[GFN1-xTB (tight binding)] bcc platinum: energy relative to the face-centred cubic (fcc) structure = 12.15 meV per atom
[PBEsol] Ni (space group Im-3m) (remark: doubtful: it includes the strain energy of another functional's geometry): energy relative to the face-centred cubic (fcc) structure = 106.1 meV per atom
[PET-OMat-S (machine-learned potential)] body-centered cubic silver: energy relative to the face-centred cubic (fcc) structure = 21.63 meV per atom
[PBEsol] hcp aluminum (remark: doubtful: it includes the strain energy of another functional's geometry): energy relative to the face-centred cubic (fcc) structure = 33.89 meV per atom
[SCAN] cerium (Ce) (space group Fm-3m), started as C2/m (remark: doubtful: it includes the strain energy of another functional's geometry): energy relative to the face-centred cubic (fcc) structure = 4.41 meV per atom
[LDA] Ca (space group Im-3m) (remark: doubtful: it includes the strain energy of another functional's geometry): energy relative to the face-centred cubic (fcc) structure = 10.93 meV per atom
[AM05] hcp Ir (space group P63/mmc) (remark: doubtful: it includes the strain energy of another functional's geometry): energy relative to the face-centred cubic (fcc) structure = 83.62 meV per atom